DFT results

Compound	Symmetry	Case	Theory	Remark	Initial-state chemical shift of the carbon 1s binding energy for one atom 1.2 Å from the centre of the defect, referenced to the perfect lattice [eV]	Initial-state chemical shift of the carbon 1s binding energy for one atom 1.6 Å from the centre of the defect, referenced to the perfect lattice [eV]	Initial-state contribution to the C 1s XPS binding-energy shift from the pristine crystal, averaged over 2 atoms 2.4 Å from the defect centre [eV]	Initial-state chemical shift of the carbon 1s binding energy for one atom 2.9 Å from the centre of the defect, referenced to the perfect lattice [eV]	Initial-state C 1s BE shift vs. pristine bulk (one atom at 3.0 Å from the defect center, lower-valued of 2 distinct environments there) [eV]	C 1s BE shift vs. defect-free bulk in the initial-state approximation (single atom 3.0 Å from the defect centre, higher-valued of 2 environments at this distance) [eV]
4H-CSi	P63mc, #186	F-C pair (F_{i}–C_{i}), 4H phase, in the -3 charge state	r²SCAN	such values missed their lab check	-2.82	-2.32	-1.54	-1.34	-1.87	-1.33